{"compound": "YScAl₂N₄", "space_group": "Pmm2", "system": "biaxial ε_∥ = -1%, (001) plane", "method": "DFT-PBE", "lattice constant a [Å]": 3.048, "lattice constant b [Å]": 4.546, "lattice constant c [Å]": 6.217, "density [g/cm³]": 4.700, "mean distance to the nearest neighbour [Å]": 2.102, "shortest distance from N to its first shell of neighbours [Å]": 2.021}
{"compound": "ordered Cd₀.₅Hg₀.₅Te", "space_group": "P3m1", "system": "P3m1 ordering, 50% unlike pairs", "method": "DFT-PBE", "lattice constant a [Å]": 4.692, "lattice constant c [Å]": 30.75, "density [g/cm³]": 6.438, "mean distance to the nearest neighbour [Å]": 2.874}